Nb4C3N (R-3m) was studied in r2SCAN meta-GGA, where its mass per unit volume equals 7.84 g cm⁻³, its signed distance to the hull of all other phases (positive above) equals 45 meV/atom, its cohesive energy per atom equals 7.44 eV per atom and its N(E_F) equals 0.30 per eV per atom.

Within r2SCAN meta-GGA, Y₅As₄Se (No. 87) is found to have a mass per unit volume of 5.58 g cm⁻³, a signed distance to the hull of all other phases (positive above) of -1 meV/atom, a cohesive energy per atom of 5.37 eV per atom and a N(E_F) of 0.19 per eV per atom.

Within r2SCAN meta-GGA, ZnCoS₂ (No. 115) is found to have a mass per unit volume of 4.16 g cm⁻³, a signed distance to the hull of all other phases (positive above) of 12 meV/atom and a cohesive energy per atom of 3.74 eV per atom.

Within r2SCAN meta-GGA, AgAlSi₂As₂P₂ (No. 81) is found to have a mass per unit volume of 4.01 g cm⁻³, a signed distance to the hull of all other phases (positive above) of 34 meV/atom and a cohesive energy per atom of 3.78 eV per atom.

O1-CoO2 (P-3m1) was studied in r2SCAN+U, where its mass per unit volume equals 4.80 g cm⁻³.

Pd₆Te₅Se (No. 189) was studied in r2SCAN meta-GGA, where its mass per unit volume equals 8.85 g cm⁻³, its signed distance to the hull of all other phases (positive above) equals 42 meV/atom, its cohesive energy per atom equals 3.54 eV per atom and its N(E_F) equals 0.54 per eV per atom.

Within r2SCAN meta-GGA, TaWSi₄ (No. 123) is found to have a mass per unit volume of 9.48 g cm⁻³, a signed distance to the hull of all other phases (positive above) of 39 meV/atom, a cohesive energy per atom of 6.11 eV per atom and a N(E_F) of 0.18 per eV per atom.

Within r2SCAN meta-GGA, AgAu₃O₆ (No. 1) is found to have a mass per unit volume of 10.07 g cm⁻³, a signed distance to the hull of all other phases (positive above) of 43 meV/atom and a cohesive energy per atom of 3.15 eV per atom.

Within r2SCAN+rVV10, MnZnAl2Sb2Te2 (R3m) is found to have a mass per unit volume of 4.76 g cm⁻³, a signed distance to the hull of all other phases (positive above) of 25 meV/atom and a cohesive energy per atom of 3.27 eV per atom.

Within r2SCAN meta-GGA, Mg6AgZn3 (P63mc) is found to have a mass per unit volume of 3.87 g cm⁻³, a signed distance to the hull of all other phases (positive above) of 51 meV/atom, a cohesive energy per atom of 1.83 eV per atom and a N(E_F) of 0.29 per eV per atom.

Cs2Cl (P-3m1) was studied in vdW-DF3-opt2, where its mass per unit volume equals 2.74 g cm⁻³, its signed distance to the hull of all other phases (positive above) equals 69 meV/atom and its N(E_F) equals 0.43 per eV per atom.

Within r2SCAN meta-GGA, DyCu₂BS₄ (No. 152) is found to have a mass per unit volume of 5.28 g cm⁻³ and a signed distance to the hull of all other phases (positive above) of 47 meV/atom.

Pa₂Ir₂Sn (No. 127) was studied in r2SCAN meta-GGA, where its mass per unit volume equals 15.01 g cm⁻³, its signed distance to the hull of all other phases (positive above) equals -70 meV/atom, its cohesive energy per atom equals 6.97 eV per atom and its N(E_F) equals 0.616 per eV per atom.

BeS (No. 44) was studied in r2SCAN meta-GGA, where its mass per unit volume equals 2.20 g cm⁻³, its signed distance to the hull of all other phases (positive above) equals 84 meV/atom and its cohesive energy per atom equals 4.51 eV per atom. In the lab, BeS (F-43m) shows a cohesive energy of 824 kJ/mol (heats of formation). In the lab, BeS (cubic, F-43m) shows a density of 2.36 g/cm³ (298 K).

Within r2SCAN meta-GGA, SrHfZr₂N₄ (No. 160) is found to have a mass per unit volume of 8.01 g cm⁻³, a signed distance to the hull of all other phases (positive above) of 15 meV/atom, a cohesive energy per atom of 6.61 eV per atom and a N(E_F) of 0.21 per eV per atom.

Within r2SCAN meta-GGA, CoPd₃ (No. 194) is found to have a mass per unit volume of 11.02 g cm⁻³, a signed distance to the hull of all other phases (positive above) of 47 meV/atom, a cohesive energy per atom of 4.23 eV per atom and a N(E_F) of 1.05 per eV per atom.

Co3Se4 (C2/m) was studied in DFT-LDA, where its mass per unit volume equals 7.86 g cm⁻³, its signed distance to the hull of all other phases (positive above) equals 27 meV/atom and its N(E_F) equals 0.79 per eV per atom. As measured, Co3Se4 (bornhardtite, Fd-3m) has a density of 6.17 g/cm³.

Within r2SCAN meta-GGA, ScI₃ (No. 167) is found to have a mass per unit volume of 4.71 g cm⁻³, a signed distance to the hull of all other phases (positive above) of 95 meV/atom and a cohesive energy per atom of 3.30 eV per atom. Experimentally, ScI3 (R-3) has a density of 4.7 g/cm³ and a cohesive energy of 3.23 eV per atom (heats of formation).

Within r2SCAN+rVV10, Ga₄Ge (No. 166) (non-spin-polarized) is found to have a mass per unit volume of 6.53 g cm⁻³, a cohesive energy per atom of 3.03 eV per atom and a N(E_F) of 0.394 per eV per atom.

Within r2SCAN meta-GGA, Ti₂Tc₂C₃ (No. 12) is found to have a mass per unit volume of 6.93 g cm⁻³, a signed distance to the hull of all other phases (positive above) of 67 meV/atom, a cohesive energy per atom of 6.92 eV per atom and a N(E_F) of 0.39 per eV per atom.

Within r2SCAN meta-GGA, PtGeO₄ (No. 65) is found to have a mass per unit volume of 9.07 g cm⁻³, a signed distance to the hull of all other phases (positive above) of 41 meV/atom and a cohesive energy per atom of 4.67 eV per atom.

Cs₂MgHg₂Te₄ (No. 15) was studied in r2SCAN+rVV10, where its mass per unit volume equals 5.87 g cm⁻³, its signed distance to the hull of all other phases (positive above) equals 6 meV/atom and its cohesive energy per atom equals 2.48 eV per atom.

YOI (Imm2) was studied in r2SCAN+rVV10, where its mass per unit volume equals 5.12 g cm⁻³ and its cohesive energy per atom equals 5.82 eV per atom.

Within r2SCAN meta-GGA, Fe₆Co (No. 166) is found to have a mass per unit volume of 8.10 g cm⁻³, a signed distance to the hull of all other phases (positive above) of 8 meV/atom, a cohesive energy per atom of 4.74 eV per atom and a N(E_F) of 0.60 per eV per atom.